{"formula": "Y5RhPd4", "sg": "P4/mmm", "xc": "PET-OMat-S (machine-learned potential)", "K_0 [GPa]": 91}
{"formula": "TaW2B4", "sg": "Immm", "xc": "DFT (PBEsol)", "Θ_D (elastic) [K]": 600.8}
{"formula": "ZrNiGe", "sg": "Pnma", "case": "(100) surface, 13.0 Å film", "xc": "HSE06 hybrid DFT", "calculated electronic band gap [eV]": 0.00}
{"formula": "Al4NP2As", "sg": "Cm", "case": "neutral phosphorus vacancy (site 2 of 2), calculated in a cell of 32 atoms", "xc": "vdW-DF2", "calculated widest band gap in the vicinity of the Fermi level [eV]": 0.261, "calculated ε(lowest unoccupied) − ε(highest occupied) [eV]": 0.000}